lanthanum titanium germanide (LaTiGe2) [Cmcm, #63], (001) face, 6.2 Å thick layer | DFT-PBE | DOS within ~0.2 eV of EF: 1.218 states/eV per atom
PtPdGeSi [Pmn21, #31] | DFT-PBEsol | DOS within ~0.2 eV of EF: 0.254 states/eV per atom
intermetallic CoAg, (11-20) slab, approximately 8 Å thick | DFT-PBEsol | DOS within ~0.2 eV of EF: 1.063 states/eV per atom | electron spin polarization in an energy window around EF: -67.48 % | largest local magnetic moment (spin contribution): 1.777 Bohr magnetons
NiH [Fm-3m], (001) surface, 11.2 Å film | DFT-r2SCAN (remark: doubtful) | DOS within ~0.2 eV of EF: 0.458 states/eV per atom
HfZrS2Te2 [Pm], sheet, 2 layers | PBE+D3(BJ) | DOS within ~0.2 eV of EF: 0.200 states/eV per atom
intermetallic Ag2NiSn(100) slab [P4/nmm, #129], 4.2 Å thick layer | DFT-PBE | DOS within ~0.2 eV of EF: 0.639 states/eV per atom
C11b niobium disilicide(001) slab, 16.3 Å thick layer | DFT-PBEsol | DOS within ~0.2 eV of EF: 0.322 states/eV per atom
HfTaNbC3 [I4mm] | DFT-r2SCAN | DOS within ~0.2 eV of EF: 0.302 states/eV per atom
HfTe2 (hafnium ditelluride) [P63mc, #186], free-standing 2D crystal, 3 monolayers | vdW-DF-C09 | DOS within ~0.2 eV of EF: 0.278 states/eV per atom
titanium nickel silicide (TiNiSi2) [Pmn21, #31], (100) face, 3.8 Å thick layer | DFT (LDA) | DOS within ~0.2 eV of EF: 0.595 states/eV per atom
CoCu, (11-20) film, about 7 Å thick, with Ni for the outermost Co | DFT-PBE | DOS within ~0.2 eV of EF: 0.998 states/eV per atom | electron spin polarization in an energy window around EF: -71.64 % | largest local magnetic moment (spin contribution): 1.587 Bohr magnetons
iridium silicide (IrSi2), (111) slab, approx. thickness 10 Å, Ge instead of the outermost Si | DFT-r2SCAN | DOS within ~0.2 eV of EF: 0.444 states/eV per atom
intermetallic CoAl7(110) slab [P2/m, #10], 9.6 Å thick layer | DFT-r2SCAN (remark: doubtful) | DOS within ~0.2 eV of EF: 0.393 states/eV per atom
intermetallic RuRh(11-20) slab [P-6m2, #187], 6.7 Å thick layer | DFT-PBEsol | DOS within ~0.2 eV of EF: 1.502 states/eV per atom
Ta (tantalum metal) [Im-3m, #229] | r2SCAN+SOC | DOS within ~0.2 eV of EF: 1.308 states/eV per atom | mean Fermi velocity ⟨vF⟩: 5.893 10⁵ m/s
intermetallic WCo(11-20) slab [P-6m2, #187], 6.7 Å thick layer | DFT-PBEsol | DOS within ~0.2 eV of EF: 1.468 states/eV per atom | electron spin polarization in an energy window around EF: -18.59 % | largest local magnetic moment (spin contribution): 0.687 Bohr magnetons
CrSi2-type tantalum digermanide(0001) slab, 11.2 Å thick layer | r2SCAN+rVV10 | DOS within ~0.2 eV of EF: 0.657 states/eV per atom
TaNb3AsP3(010) slab [Cm, #8], 6.7 Å thick layer | DFT-PBEsol | DOS within ~0.2 eV of EF: 0.623 states/eV per atom
AuAg2 [P-3m1] | DFT-PBEsol | DOS within ~0.2 eV of EF: 0.278 states/eV per atom | mean Fermi velocity ⟨vF⟩: 12.76 10⁵ m/s
Hg2In [I4/mmm], (100) surface, 9.2 Å film | LDA (VWN) | DOS within ~0.2 eV of EF: 0.357 states/eV per atom
tetragonal rutile vanadium dioxide(100) slab, 9.1 Å thick layer | DFT-PBEsol | DOS within ~0.2 eV of EF: 0.421 states/eV per atom | electron spin polarization in an energy window around EF: 87.97 % | largest local magnetic moment (spin contribution): 0.968 Bohr magnetons
W (tungsten) [Im-3m, #229], (111) face, 4.6 Å thick layer | DFT-PBE (remark: doubtful) | DOS within ~0.2 eV of EF: 0.594 states/eV per atom
intermetallic AgIn(100) slab [C2/m, #12], 11.9 Å thick layer | DFT-r2SCAN | DOS within ~0.2 eV of EF: 0.316 states/eV per atom
cobalt nickel silicide (CoNiSi2), (010) slab, ~12 Å thick, indexed on the ordered crystal's axes | DFT-r2SCAN | DOS within ~0.2 eV of EF: 0.431 states/eV per atom
rock-salt scandium monoselenide(001) slab [Fm-3m, #225], 21.6 Å thick layer | DFT-r2SCAN | DOS within ~0.2 eV of EF: 0.538 states/eV per atom
Ti2SeS [P-6m2] | PW91 | DOS within ~0.2 eV of EF: 0.543 states/eV per atom | mean Fermi velocity ⟨vF⟩: 2.492 10⁵ m/s
K [Im-3m] | DFT-PBE | DOS within ~0.2 eV of EF: 0.751 states/eV per atom | mean Fermi velocity ⟨vF⟩: 8.257 10⁵ m/s
intermetallic Pd3CuSn4(10-10) slab [P-3m1, #164], 10.7 Å thick layer | r2SCAN+D3(BJ)-ATM | DOS within ~0.2 eV of EF: 0.359 states/eV per atom
intermetallic Fe2Ni(010) slab [Immm, #71], 5.1 Å thick layer | DFT-PBEsol | DOS within ~0.2 eV of EF: 1.174 states/eV per atom | electron spin polarization in an energy window around EF: -65.54 % | largest local magnetic moment (spin contribution): 2.830 Bohr magnetons
germanium-IV | DFT-PBE | DOS within ~0.2 eV of EF: 0.190 states/eV per atom
cobalt copper silicide (CoCuSi2) [Pmc21, #26] | WC | DOS within ~0.2 eV of EF: 0.304 states/eV per atom
WMo3 [Immm] | DFT-PBEsol | DOS within ~0.2 eV of EF: 0.565 states/eV per atom | mean Fermi velocity ⟨vF⟩: 7.210 10⁵ m/s